Calculated properties

Q: What does r2SCAN give for zinc-blende beryllium oxide?
A: The highest phonon frequency is 1107 cm-1, the highest longitudinal phonon frequency at gamma is 1107 cm-1, the mean phonon frequency is 634 cm-1, the Debye temperature of the mean phonon frequency is 1216 K, the widest phonon gap is 54 cm-1 and the zero point energy is 117.9 meV/atom.
Experiment gives BeO (P63mc) a Debye temperature of 1180 K (calorimetric). Experiment gives BeO (wurtzite (bromellite), P63mc) a zone-centre LO phonon of 1095 cm⁻¹ (A1).

Task: estimate the r²SCAN+rVV10 result for Ba4SnP4 in P42/nmc.
Answer: highest phonon frequency 327 cm-1, highest longitudinal phonon frequency at gamma 327 cm-1, mean phonon frequency 138 cm-1, Debye temperature of the mean phonon frequency 264 K, widest phonon gap 73 cm-1 and zero point energy 25.6 meV/atom

Q: What does r2SCAN give for BaSrMgWO6 in F-43m?
A: The highest phonon frequency is 839 cm-1, the mean phonon frequency is 325 cm-1, the Debye temperature of the mean phonon frequency is 623 K, the widest phonon gap is 91 cm-1, the zero point energy is 60.4 meV/atom and the isochoric specific heat at 298 K is 0.373 J/(g K).

Task: estimate the r2SCAN result for BiCdO3 in R3.
Answer: highest phonon frequency 580 cm-1, highest longitudinal phonon frequency at gamma 580 cm-1, mean phonon frequency 263 cm-1, Debye temperature of the mean phonon frequency 504 K, widest phonon gap 17 cm-1 and zero point energy 48.9 meV/atom

Q: What does r2SCAN give for C14 NbCo2?
A: The highest phonon frequency is 336 cm-1, the mean phonon frequency is 176 cm-1, the Debye temperature of the mean phonon frequency is 338 K, the widest phonon gap is 0 cm-1, the zero point energy is 32.8 meV/atom and the isochoric specific heat at 298 K is 0.332 J/(g K).
Experimentally, NbCo2 (MgCu2 type, Fd-3m) has a Debye temperature of 495 K (calorimetric, extrapolated to 0 K).

Task: estimate the r2SCAN result for orthorhombic lanthanum gallate.
Answer: highest phonon frequency 708 cm-1, mean phonon frequency 314 cm-1, Debye temperature of the mean phonon frequency 602 K, widest phonon gap 18 cm-1, zero point energy 58.4 meV/atom and isochoric specific heat at 298 K 0.393 J/(g K)

Q: What does r²SCAN+rVV10 give for AuAsSe in Cm?
A: The highest phonon frequency is 252 cm-1, the mean phonon frequency is 138 cm-1, the Debye temperature of the mean phonon frequency is 265 K, the widest phonon gap is 20 cm-1, the zero point energy is 25.7 meV/atom and the isochoric specific heat at 298 K is 0.204 J/(g K).

Q: What does r2SCAN give for BaAgCrSe3 in P21/m (remark: may be too low, without LO-TO splitting)?
A: The highest phonon frequency is 257 cm-1.

Task: estimate the r²SCAN+rVV10 result for lithium chlorite in P42/ncm.
Answer: highest phonon frequency 863 cm-1 and highest longitudinal phonon frequency at gamma 862 cm-1

Task: estimate the r²SCAN+U result for Ag2FeScO4 in P-3m1.
Answer: highest phonon frequency 700 cm-1, mean phonon frequency 307 cm-1, Debye temperature of the mean phonon frequency 590 K, widest phonon gap 0 cm-1, zero point energy 57.2 meV/atom and isochoric specific heat at 298 K 0.424 J/(g K)

Task: estimate the r2SCAN result for Ag2GaBO4 in I-4.
Answer: highest phonon frequency 954 cm-1, highest longitudinal phonon frequency at gamma 954 cm-1, mean phonon frequency 389 cm-1, Debye temperature of the mean phonon frequency 746 K, widest phonon gap 128 cm-1 and zero point energy 72.3 meV/atom

Task: estimate the r2SCAN result for CsLi(NH2)2 in P6222.
Answer: highest phonon frequency 3497 cm-1

Q: What does r2SCAN give for Hf3Cu4Si2 in P-62m?
A: The highest phonon frequency is 389 cm-1, the mean phonon frequency is 193 cm-1, the Debye temperature of the mean phonon frequency is 370 K, the widest phonon gap is 87 cm-1, the zero point energy is 35.9 meV/atom and the isochoric specific heat at 298 K is 0.244 J/(g K).

Q: What does r2SCAN give for Zn4OS3 in P-43m?
A: The highest phonon frequency is 443 cm-1, the highest longitudinal phonon frequency at gamma is 437 cm-1, the mean phonon frequency is 232 cm-1, the Debye temperature of the mean phonon frequency is 446 K, the widest phonon gap is 54 cm-1 and the zero point energy is 43.2 meV/atom.

Q: What does r2SCAN give for epsilon-nickel nitride?
A: The highest phonon frequency is 623 cm-1, the mean phonon frequency is 283 cm-1, the Debye temperature of the mean phonon frequency is 543 K, the widest phonon gap is 196 cm-1, the zero point energy is 52.7 meV/atom and the isochoric specific heat at 298 K is 0.438 J/(g K).

Q: What does r2SCAN give for Cu2CdGeSe3S in Cm?
A: The highest phonon frequency is 349 cm-1, the highest longitudinal phonon frequency at gamma is 349 cm-1, the mean phonon frequency is 156 cm-1, the Debye temperature of the mean phonon frequency is 300 K, the widest phonon gap is 46 cm-1 and the zero point energy is 29.1 meV/atom.

Task: estimate the r²SCAN+rVV10 result for Cd2Ge2As3P in C2.
Answer: highest phonon frequency 369 cm-1, highest longitudinal phonon frequency at gamma 369 cm-1, mean phonon frequency 175 cm-1, Debye temperature of the mean phonon frequency 336 K, widest phonon gap 43 cm-1 and zero point energy 32.5 meV/atom

Task: estimate the r2SCAN result for ordered NiGe0.5Si0.5 in Pmc21.
Answer: highest phonon frequency 382 cm-1, mean phonon frequency 221 cm-1, Debye temperature of the mean phonon frequency 424 K, widest phonon gap 0 cm-1, zero point energy 41.1 meV/atom and isochoric specific heat at 298 K 0.413 J/(g K)

Q: What does r2SCAN give for CuVF6 in P-1?
A: The highest phonon frequency is 767 cm-1, the highest longitudinal phonon frequency at gamma is 767 cm-1, the mean phonon frequency is 302 cm-1, the Debye temperature of the mean phonon frequency is 580 K, the widest phonon gap is 13 cm-1 and the zero point energy is 56.2 meV/atom.

Task: estimate the r2SCAN result for BaCuCrSe3 in P21/m (remark: may be too low, without LO-TO splitting).
Answer: highest phonon frequency 261 cm-1

Task: estimate the r2SCAN result for PdTiO4 in Cmmm (remark: may be too low, without LO-TO splitting).
Answer: highest phonon frequency 792 cm-1

Task: estimate the r2SCAN result for RbSm(CO3)2 in C2/c.
Answer: highest phonon frequency 1628 cm-1, highest longitudinal phonon frequency at gamma 1625 cm-1, mean phonon frequency 518 cm-1, Debye temperature of the mean phonon frequency 993 K, widest phonon gap 307 cm-1 and zero point energy 96.3 meV/atom

Q: What does r²SCAN+rVV10 give for tin selenohypodiphosphate in P21/c?
A: The highest phonon frequency is 477 cm-1, the mean phonon frequency is 165 cm-1, the Debye temperature of the mean phonon frequency is 317 K, the widest phonon gap is 122 cm-1, the zero point energy is 30.8 meV/atom and the isochoric specific heat at 298 K is 0.298 J/(g K).

Q: What does r2SCAN give for Ba2AgSbO6 in I4/m?
A: The highest phonon frequency is 696 cm-1, the mean phonon frequency is 281 cm-1, the Debye temperature of the mean phonon frequency is 538 K, the widest phonon gap is 146 cm-1, the zero point energy is 52.2 meV/atom and the isochoric specific heat at 298 K is 0.346 J/(g K).

Q: What does r2SCAN give for M-type erbium tantalate?
A: The highest phonon frequency is 843 cm-1, the highest longitudinal phonon frequency at gamma is 835 cm-1, the mean phonon frequency is 364 cm-1, the Debye temperature of the mean phonon frequency is 699 K, the widest phonon gap is 0 cm-1 and the zero point energy is 67.7 meV/atom.

Q: What does r2SCAN give for BaSnO2 in P21/c?
A: The highest phonon frequency is 621 cm-1, the mean phonon frequency is 222 cm-1, the Debye temperature of the mean phonon frequency is 425 K, the widest phonon gap is 44 cm-1, the zero point energy is 41.2 meV/atom and the isochoric specific heat at 298 K is 0.305 J/(g K).

Q: What does r2SCAN give for CaGeSiO5 in C2/c?
A: The highest phonon frequency is 1023 cm-1, the highest longitudinal phonon frequency at gamma is 1022 cm-1, the mean phonon frequency is 455 cm-1, the Debye temperature of the mean phonon frequency is 874 K, the widest phonon gap is 100 cm-1 and the zero point energy is 84.7 meV/atom.

Q: What does r2SCAN give for Cs2HgF4 in I4/mmm?
A: The highest phonon frequency is 425 cm-1, the highest longitudinal phonon frequency at gamma is 383 cm-1, the mean phonon frequency is 132 cm-1, the Debye temperature of the mean phonon frequency is 252 K, the widest phonon gap is 0 cm-1 and the zero point energy is 24.5 meV/atom.

Q: What does r²SCAN+rVV10 give for C12H14N4S2 in P-1?
A: The highest phonon frequency is 3201 cm-1, the mean phonon frequency is 1145 cm-1, the Debye temperature of the mean phonon frequency is 2197 K, the widest phonon gap is 1411 cm-1, the zero point energy is 213.0 meV/atom and the isochoric specific heat at 298 K is 1.02 J/(g K).

Task: estimate the r²SCAN+U result for ZnV2O4 in I41/a.
Answer: highest phonon frequency 695 cm-1, mean phonon frequency 377 cm-1, Debye temperature of the mean phonon frequency 724 K, widest phonon gap 7 cm-1, zero point energy 70.2 meV/atom and isochoric specific heat at 298 K 0.565 J/(g K)

Q: What does r²SCAN+rVV10 give for SrSn3Se4 in Cmmm (remark: has imaginary modes; may be too low, without LO-TO splitting)?
A: The highest phonon frequency is 183 cm-1.

Q: What does r2SCAN give for PrV2O6(IO3) in Pbcm?
A: The highest phonon frequency is 1024 cm-1, the mean phonon frequency is 380 cm-1, the Debye temperature of the mean phonon frequency is 730 K, the widest phonon gap is 42 cm-1, the zero point energy is 70.7 meV/atom and the isochoric specific heat at 298 K is 0.469 J/(g K).